[optB88-vdW//rev-vdW-DF2] conversion of Ru(CH3CH(CH2)CH3)Cl3 + H to RuCl3 + CH3CH(CH3)CH3 (all species adsorbed) on the Al/Ru termination of RuAl(110) (remark: the same calculation in rev-vdW-DF2 missed its lab check): activation energy relative to the separately adsorbed reactants = 0.88 eV
[optB88-vdW//rev-vdW-DF2] reaction SiCH3* + H* → CH4* + Si* on Si/Ti-terminated C54-TiSi2(131) (axes a < b < c) (remark: the same calculation in rev-vdW-DF2 missed its lab check): activation energy relative to the separately adsorbed reactants = 2.23 eV
[rev-vdW-DF2] reaction Sc(Me-amd)3* + H* → Sc(Me-amd)2* + HMe-amd* on Sc/Si-terminated ScSi(010) (axes c < a < b), HMe-amd: N,N'-dimethylacetamidine, Me-amd: N,N'-dimethylacetamidinate (remark: this method missed its lab check; the saddle is only one stage's, and another may be higher; DFT didn't follow the whole path): activation energy relative to the separately adsorbed reactants = 1.55 eV
[r2SCAN+rVV10//rev-vdW-DF2] reaction Ru(acac)2(CO)2* + O* → Ru(CH3C(O)CHC(CH2)O)(acac)(CO)2* + OH* on Ru(0001) precovered with 7.5 O per nm², 1.59 nm² cell, acac: acetylacetonate (remark: the same calculation in rev-vdW-DF2 missed its lab check on clean surfaces' barriers): activation energy relative to the separately adsorbed reactants = 1.00 eV
[optB88-vdW//rev-vdW-DF2] reaction SiH4* + F* → SiH3* + HF* on Si-terminated tetragonal WSi2(112) precovered with 16.9 F per nm², 1.24 nm² cell (remark: the same calculation in rev-vdW-DF2 missed its lab check on clean surfaces' barriers; the surface itself rearranges; the layer rearranges into a lower form than its reference; the layer has a lower arrangement that the search missed; the layer rearranges into a higher form than its reference, and a lower one may exist; may include a further rebuilding of the surface): activation energy relative to the separately adsorbed reactants = 2.55 eV
[rev-vdW-DF2] step BH3* + Cl* → BH2* + HCl* on Mo(321) with a preadsorbed Cl coverage of 7.2 nm⁻², 1.11 nm² cell (remark: this method missed its lab check on clean surfaces' barriers; the layer rearranges into a higher form than its reference, and a lower one may exist): activation energy relative to the separately adsorbed reactants = 2.23 eV, reverse activation barrier from the separately adsorbed products = 0.69 eV
[rev-vdW-DF2] reaction of adsorbed Al(C2H5)2 with adsorbed CuI to form adsorbed Al(C2H5)2I and an adsorbed copper atom on Al/Cu-terminated θ-CuAl2(101) (remark: this method missed its lab check): activation energy relative to the separately adsorbed reactants = 0.09 eV
[optB88-vdW//rev-vdW-DF2] the reaction TiI4* + SiI3* → TiI3* + SiI4* on Si/Ti-terminated Ti5Si3(0001) (remark: the same calculation in rev-vdW-DF2 missed its lab check; the program warned about an electronic state; the barrier may be far too high, as the path may not begin at the reactant's lowest pose): activation energy relative to the separately adsorbed reactants = 3.10 eV
[r2SCAN+rVV10//rev-vdW-DF2] Al(C2H5)3* + CuI* -> Al(C2H5)3I* + Cu* on Al/Cu-terminated η2 CuAl (001) (lattice parameters b < c < a) (remark: the same calculation in rev-vdW-DF2 missed its lab check; only an estimate, as no saddle converged; the top lies below the separated reactants or products): activation energy relative to the separately adsorbed reactants = 0.74 eV
[r2SCAN+rVV10//rev-vdW-DF2] step in which adsorbed CHCHCHC and adsorbed O react to give adsorbed CCHCHC and adsorbed OH on Rh(100) (remark: the same calculation in rev-vdW-DF2 missed its lab check): activation energy relative to the separately adsorbed reactants = 0.96 eV
[RPBE//rev-vdW-DF2] reaction Zr(CH3CH(CH2)CH3)Cp2Cl* + H* → ZrCp2Cl* + CH3CH(CH3)CH3* on Al-terminated D023-ZrAl3(110) (remark: the saddle is only one stage's, and another may be higher; DFT didn't follow the whole path): activation energy relative to the separately adsorbed reactants = 1.39 eV
[optB88-vdW//rev-vdW-DF2] step in which adsorbed CCHCHCHCHC and adsorbed O react to give adsorbed CCHCHCHCC and adsorbed OH on Ir(100) (remark: the same calculation in rev-vdW-DF2 missed its lab check): activation energy relative to the separately adsorbed reactants = 1.19 eV
[r2SCAN+rVV10//rev-vdW-DF2] reaction ZrF4* + SiH3* → ZrF3* + SiH3F* on Si-terminated ZrSi2(021) (axes c < a < b) (remark: the same calculation in rev-vdW-DF2 missed its lab check; the saddle is only one stage's, and another may be higher; DFT didn't follow the whole path): activation energy relative to the separately adsorbed reactants = 1.38 eV
[rev-vdW-DF2] the reaction Cu(P(CH3)3)(Cp)* + O* → Cu(cyclo[CCHCHCHCH])(P(CH3)3)* + OH* on Cu(111) (remark: this method missed its lab check): activation energy relative to the separately adsorbed reactants = 0.77 eV
[r2SCAN+rVV10//rev-vdW-DF2] surface step NH* + O* → OH* + N* over Al-terminated NiAl(100) (remark: the same calculation in rev-vdW-DF2 missed its lab check): activation energy relative to the separately adsorbed reactants = 1.12 eV
[r2SCAN+rVV10//rev-vdW-DF2] the reaction NH3* + Cl* → NH2* + HCl* on Al-terminated Ni2Al3(10-11) (remark: the same calculation in rev-vdW-DF2 missed its lab check; a lower minimum lies just before the saddle): activation energy relative to the separately adsorbed reactants = 1.71 eV
[rev-vdW-DF2] reaction MoF2* + H* → MoF* + HF* on Mo/Si-terminated tetragonal MoSi2(110) (remark: this method missed its lab check; the saddle is only one stage's, and another may be higher; DFT didn't follow the whole path): activation energy relative to the separately adsorbed reactants = 1.40 eV
[RPBE//rev-vdW-DF2] reaction between adsorbed Al(CH3CH(CH2)CH3)2 and adsorbed Ti(CH3)Cl3 yielding Al(CH3CH(CH2)CH3)2Cl and Ti(CH3)Cl2 adsorbates on aluminum-terminated Al3Ti(110) (remark: only an estimate, as no saddle converged): activation energy relative to the separately adsorbed reactants = 0.73 eV
[RPBE//rev-vdW-DF2] reaction of adsorbed Ta(CH3O)3(NH2) with adsorbed H to form adsorbed Ta(CH3O)2(NH2) and CH3OH on the N-terminated (10-11) surface of ε-TaN (remark: a much lower path may exist; only an estimate, as no saddle converged): activation energy relative to the separately adsorbed reactants = 2.34 eV
[rev-vdW-DF2] reaction Co(Me-amd)2* + H* → Co(Me-amd)* + HMe-amd* on Co/Si-terminated CoSi2(110), HMe-amd: N,N'-dimethylacetamidine, Me-amd: N,N'-dimethylacetamidinate (remark: this method missed its lab check; the saddle is only one stage's, and another may be higher; DFT didn't follow the whole path): activation energy relative to the separately adsorbed reactants = 1.08 eV
[optB88-vdW//rev-vdW-DF2] step in which adsorbed CCHCHO and adsorbed O react to give adsorbed CCHCO and adsorbed OH on Pt(111) (remark: the same calculation in rev-vdW-DF2 missed its lab check): activation energy relative to the separately adsorbed reactants = 1.43 eV
[r2SCAN+rVV10//rev-vdW-DF2] reaction IrF2* + H* → IrF* + HF* on Si-terminated IrSi(011) (axes b < a < c) precovered with 10.2 F per nm², 1.57 nm² cell (remark: the same calculation in rev-vdW-DF2 missed its lab check on clean surfaces' barriers; the surface itself rearranges; the layer rearranges into a lower form than its reference; an adsorbed state may be short-lived; the layer has a lower arrangement that the search missed; the search may have missed a lower arrangement of the layer; may include a further rebuilding of the surface; the top lies below the separated reactants or products): activation energy relative to the separately adsorbed reactants = 0.43 eV